formula & space group & system & method & result \\
\hline
Zr4YN4 & I4/m & (310)-oriented surface, top layer Zr4YN4, then Zr4YN4 & r2SCAN & outer atoms move out from slab middle (Zr) -0.13 Å; outer atoms move out from slab middle (N) 0.02 Å; outer atoms move out from slab middle (Y) 0.14 Å \\
Sn2CoO5 & Cmcm & (100)-oriented surface, top layer a half layer of Sn2CoO5, then Sn2CoO5 & r2SCAN+U & outer atoms move out from slab middle (Co) -0.09 Å; outer atoms move out from slab middle (Sn) -0.05 Å \\
InZnMg2 & P4/mmm & (100)-oriented surface, top layer a half layer of Mg, then ZnIn & r2SCAN & outer atoms move out from slab middle (Mg) -0.12 Å \\
Ba3ScCO3F7 & Cmcm & (110)-oriented surface, top layer Ba, then 3 F & r2SCAN & outer atoms move out from slab middle (Ba) -0.21 Å \\
Ru2O5 & C2/c & (100)-oriented surface, top layer O, then Ru & r2SCAN & outer atoms move out from slab middle (O) 0.01 Å \\
Sc4AgGaAl2 & R-3m & (0001) surface, ending in half a plane of Ag over Sc & r2SCAN & outer atoms move out from slab middle (Ag) -0.43 Å \\
distrontium stannate & Cmce & (001)-oriented surface, top layer a half layer of O, then O & r2SCAN & outer atoms move out from slab middle (O) -0.39 Å \\
1T-SnSe2 & P-3m1 & (10-13) surface, ending in Se over Se, Sn and Se & r2SCAN+rVV10 & outer atoms move out from slab middle (Se) -0.44 Å \\